Computed values

[r2SCAN+rVV10] HfTi3C2N2 in P4mm: density of states within about 0.4 eV of the Fermi level = 0.271 states/eV per atom
[GGA-PBEsol] W2RhCo in I4/mmm, Ag replacing Rh (Ag_Rh), site fraction 1/8: density of states within about 0.4 eV of the Fermi level = 0.647 states/eV per atom